Computed values

Compound  Case  Method  Remark  Result
bare Co(0001)  reaction [C4H10O3P]* + HfCl4 → Cl* + [C4H10O3P]HfCl3* at a full inhibitor layer of butylphosphonic acid (bound by BuPO3H2 → PC4H10O3* + ½ H2; 5.4 per nm²), less one molecule per cell,, 1.47 nm² cell  rev-vdW-DF2//r2SCAN+rVV10  not checked against measurements  ΔE, separated reactants → adsorbed products -0.91 eV
W(110) (clean surface)  reaction [C6H5N]H* + Al(iBu)3 → [C6H5N]Al(iBu)2* + isobutane (Al(iBu)3 = triisobutylaluminium) at a full inhibitor layer of aniline (bound by aniline → C6H6N* + ½ H2; 2.7 per nm²), supercell area of 1.48 nm²  optB88-vdW//r2SCAN+rVV10  not checked against measurements  transition-state level, with the zero of energy at the separated reactants -0.38 eV; reaction barrier from the adsorbed state 1.17 eV; ΔE, separated reactants → adsorbed products -2.11 eV; ΔEr for non-interacting reactants going to non-interacting products -1.45 eV
amorphous HfO2 with 6.7 OH/nm²  B2H6 adsorbed, supercell area of 1.19 nm²  transition-state theory on rev-vdW-DF2//r2SCAN+rVV10  not checked against measurements; one patch of a glass that a learned potential made  Ea(molecular desorption, 250 °C) in the Arrhenius rate law 0.38 eV; log10 of the first-order rate constant for molecular desorption in s⁻¹ at 150 °C 10.8; log10 of the first-order rate constant for molecular desorption in s⁻¹ at 250 °C 11.7; log10 of the first-order rate constant for molecular desorption in s⁻¹ at 350 °C 12.2; log10 of the first-order rate constant for molecular desorption in s⁻¹ at 450 °C 12.6
amorphous Si3N4 with 4.3 NH2 and 4.3 NH per 100 Å² of surface  tricarbonyl(trimethylenemethane)ruthenium adsorbed on a full inhibitor layer of 1,2-ethanedithiol (bound by ethanedithiol + NH2* → C2H5S2* + NH3; 3.4 per nm²), less one molecule per cell,, supercell area of 1.16 nm²  transition-state theory on rev-vdW-DF2//r2SCAN+rVV10  not checked against measurements; one patch of a glass that a learned potential made; the reference layer relaxed to a lower form; the slab has a lower form; with estimated vibrations  Ea(molecular desorption, 250 °C) in the Arrhenius rate law 0.58 eV; log10 of the first-order rate constant for molecular desorption in s⁻¹ at 150 °C 10.6; log10 of the first-order rate constant for molecular desorption in s⁻¹ at 250 °C 12.0; log10 of the first-order rate constant for molecular desorption in s⁻¹ at 350 °C 12.9
clean c-TaN(100), distorted  reaction C4H10O3P* + H2O → BuPO3H2 + OH* at a full inhibitor layer of butylphosphonic acid (bound by BuPO3H2 → PC4H10O3* + ½ H2; 5.2 per nm²), supercell area of 1.54 nm²  RPBE//r2SCAN+rVV10  r2SCAN+rVV10 missed its lab check on layers' densities and losses; the ideal slab's distortion is peculiar to this cell; the reference surface relaxed to a lower form  reaction barrier from the adsorbed state 1.15 eV; transition-state level, with the zero of energy at the separated reactants 1.26 eV
amorphous SiO2 with 4.1 OH per nm²  reaction O-[C3H9Si]* + Ru(EtCp)(NC4H4) → O-Ru(NC4H4)* + [C3H9Si]EtCp (Ru(EtCp)(NC4H4) = (ethylcyclopentadienyl)(pyrrolyl)ruthenium) at a full inhibitor layer of (dimethylamino)trimethylsilane (bound by SiMe3(NMe2) + H* → SiC3H9* + C2H7N; 2.8 per nm²), less one molecule per cell,, 1.45 nm² cell  rev-vdW-DF2//r2SCAN+rVV10  not checked against measurements; one patch of a glass that a learned potential made; the slab has a lower form  ΔE, separated reactants → adsorbed products 2.67 eV; ΔEr for non-interacting reactants going to non-interacting products 3.46 eV
Ru(0001) (clean surface)  reaction [C5H14NSi]* + HfCp2Me2 → Me* + [C5H14NSi]Hf(C5H5)2Me* (HfCp2Me2 = bis(cyclopentadienyl)dimethylhafnium) at a full inhibitor layer of (dimethylamino)trimethylsilane (bound by SiMe3(NMe2) → SiC5H14N* + ½ H2; 1.9 per nm²), less one molecule per cell,, 1.57 nm² supercell, gas pressure 10 Pa  transition-state theory on rev-vdW-DF2//r2SCAN+rVV10  not checked against measurements; from a constrained structure, not a true saddle; with estimated vibrations  base-10 logarithm of the per-site net rate in s⁻¹ at 150 °C, assuming no competing reactions -16.8; base-10 logarithm of the per-site net rate in s⁻¹ at 250 °C, assuming no competing reactions -13.9; base-10 logarithm of the per-site net rate in s⁻¹ at 350 °C, assuming no competing reactions -12.6
bare (100) face of TiN  bis(cyclopentadienyl)nickel adsorbed on a full inhibitor layer of aniline (bound by aniline → C6H6N* + ½ H2; 4.5 per nm²), supercell area of 1.78 nm²  rev-vdW-DF2//r2SCAN+rVV10  not checked against measurements; its electronic state is in doubt  molecular adsorption energy (negative if bound) -0.43 eV
disordered RuO2 layer on Ru(0001), with 3.8 OH per nm² (a model of ruthenium's native oxide)  reaction O-H* + Zr(NMe2)4 → O-Zr(NMe2)3* + HNMe2 (Zr(NMe2)4 = tetrakis(dimethylamido)zirconium), 1.57 nm² cell, gas at 10 Pa  transition-state theory on r2SCAN+rVV10  this method missed its lab check on sticking probabilities; includes a change of the surface's moments; includes a rearrangement of the surface; one patch of a glass that a learned potential made  base-10 logarithm of the per-site net rate in s⁻¹ at 150 °C, assuming no competing reactions 3.7; base-10 logarithm of the per-site net rate in s⁻¹ at 250 °C, assuming no competing reactions 4.1; base-10 logarithm of the per-site net rate in s⁻¹ at 350 °C, assuming no competing reactions 4.1; base-10 logarithm of the per-site net rate in s⁻¹ at 450 °C, assuming no competing reactions 4.1
amorphous Al2O3 with 7.2 OH/nm²  reaction O-[C10H23Si]* + MoO2Cl2 → O-MoOCl2(O[C10H23Si])* at a full inhibitor layer of (dimethylamino)dimethyl(octyl)silane (bound by SiMe2(nOct)(NMe2) + H* → SiC10H23* + C2H7N; 2.7 per nm²), 1.11 nm² supercell, gas pressure 10 Pa  transition-state theory on rev-vdW-DF2//r2SCAN+rVV10  not checked against measurements; an unconfirmed saddle; one patch of a glass that a learned potential made; the product can fall back, so it assumes a further step that takes 1 s; the slab has a lower form; with estimated vibrations  base-10 logarithm of the per-site net rate in s⁻¹ at 250 °C, assuming no competing reactions -11.0; base-10 logarithm of the per-site net rate in s⁻¹ at 400 °C, assuming no competing reactions -10.8; base-10 logarithm of the per-site net rate in s⁻¹ at 550 °C, assuming no competing reactions -11.5
hydroxylated monoclinic ZrO2(-111), with 4.5 bridging OH per nm²  reaction O-H* + Zr(NMe2)4 → O-Zr(NMe2)3* + HNMe2 (Zr(NMe2)4 = tetrakis(dimethylamido)zirconium) at a full inhibitor layer of acetylacetone (enol) (bound by Hacac + OH* → C5H7O2* + H2O; 3.0 per nm²), 1.33 nm² cell, gas at 10 Pa  transition-state theory on HSE06-D3(BJ)//r2SCAN+rVV10  not checked against measurements; the inhibitors move aside, over an unknown barrier; with estimated vibrations  base-10 logarithm of the per-site net rate in s⁻¹ at 150 °C, assuming no competing reactions -34.6; base-10 logarithm of the per-site net rate in s⁻¹ at 250 °C, assuming no competing reactions -29.4; base-10 logarithm of the per-site net rate in s⁻¹ at 350 °C, assuming no competing reactions -26.0
H/Si0.5Ge0.5(100)-(2×1) (two H per dimer, one on each atom)  reaction GeCl4 → GeCl3* + Cl* (opening one of the surface's Si-Ge bonds), 1.22 nm² supercell, gas pressure 10 Pa  transition-state theory on r2SCAN+rVV10  this method missed its lab check on sticking probabilities; a lower path may exist; an upper limit; one random arrangement of the alloy; other bonds change too; the product can fall back, so it assumes a further step that takes 1 s; the product may have a lower form; with estimated vibrations  base-10 logarithm of the per-site net rate in s⁻¹ at 150 °C, assuming no competing reactions -16.8; base-10 logarithm of the per-site net rate in s⁻¹ at 250 °C, assuming no competing reactions -16.0; base-10 logarithm of the per-site net rate in s⁻¹ at 350 °C, assuming no competing reactions -15.4; base-10 logarithm of the per-site net rate in s⁻¹ at 450 °C, assuming no competing reactions -15.0
amorphous MoO3 slab with a surface OH density of 4.1 per nm², modeling the native oxide on molybdenum  HfCl4 adsorbed on a full inhibitor layer of ethanol (bound by EtOH + OH* → C2H5O* + H2O; 3.4 per nm²), supercell area of 1.46 nm²  transition-state theory on ωB97M-V//r2SCAN+rVV10  not checked against measurements; its electronic state is in doubt; one patch of a glass that a learned potential made; with estimated vibrations  Ea(molecular desorption, 250 °C) in the Arrhenius rate law 1.49 eV; log10 of the first-order rate constant for molecular desorption in s⁻¹ at 150 °C 0.1; log10 of the first-order rate constant for molecular desorption in s⁻¹ at 250 °C 3.5; log10 of the first-order rate constant for molecular desorption in s⁻¹ at 350 °C 5.8
Pt(111) (clean surface)  reaction Hf(NMe2)4 → C8H23HfN4* + H* (by C-H scission; Hf(NMe2)4 = tetrakis(dimethylamido)hafnium) at a full inhibitor layer of butanal (bound by butanal → C4H7O* + ½ H2; 5.4 per nm²), 1.67 nm² supercell, gas pressure 10 Pa  transition-state theory on rev-vdW-DF2//r2SCAN+rVV10  not checked against measurements; an unconfirmed saddle; the inhibitors move aside, over an unknown barrier; the reference layer relaxed to a lower form; with estimated vibrations  Arrhenius activation energy of the reaction from the adsorbed state at 250 °C 1.80 eV; log10 of the rate constant from the adsorbed state in s⁻¹ at 250 °C -8.1; base-10 logarithm of the reactive sticking coefficient, 250 °C -23.2
Cu(111) (clean surface)  reaction Ru(tmm)(CO)3 → Ru(tmm)(CO)2* + CO* (Ru(tmm)(CO)3 = tricarbonyl(trimethylenemethane)ruthenium) at a full inhibitor layer of 1,3-diisopropylimidazol-2-ylidene (bound by IiPr → IiPr*; 1.3 per nm²), less one molecule per cell,, supercell area of 1.48 nm²  r2SCAN+rVV10  -  TS bond length of the reacting Ru–C pair 2.52 angstrom; TS bond length of the reacting C–Cu pair 1.92 angstrom
bare (100) face of TiC  reaction MoOCl4 → MoCl4* + O*, 1.21 nm² supercell, gas pressure 10 Pa  transition-state theory on rev-vdW-DF2//r2SCAN+rVV10  this method missed its lab check on sticking probabilities; with estimated vibrations  base-10 logarithm of the per-site net rate in s⁻¹ at 150 °C, assuming no competing reactions -7.1; base-10 logarithm of the per-site net rate in s⁻¹ at 250 °C, assuming no competing reactions -3.3; base-10 logarithm of the per-site net rate in s⁻¹ at 350 °C, assuming no competing reactions -0.7; base-10 logarithm of the per-site net rate in s⁻¹ at 450 °C, assuming no competing reactions 1.1